At the r2SCAN ΔSCF on r2SCAN+rVV10 geometries level, a Ru atom (bonded to 6 C, and to 4 Co of the surface) of intact adsorbed RuCp2 on bare (0001)-oriented cobalt surface (surface concentration Γ = 1.19 nm⁻²) (remark: not checked against measurements; partly dissociated, with a bond stretched by over 18%; at best metastable, as a reacted form is lower; about the mean of a spin-split line; less sure for a transition metal in a compound) shows a core-level Ru 3d5/2 binding-energy shift (relative to Ru bonded to 10 C in gaseous RuCp2, after adding the adsorbate-free surface's work function) of -1.10 eV, an initial-state part of the Ru 3d5/2 shift (relative to Ru bonded to 10 C in gaseous RuCp2, after adding the adsorbate-free surface's work function) of 2.14 eV and a final-state (screening) part of the Ru 3d5/2 shift (relative to Ru bonded to 10 C in gaseous RuCp2, after adding the adsorbate-free surface's work function) of -3.24 eV.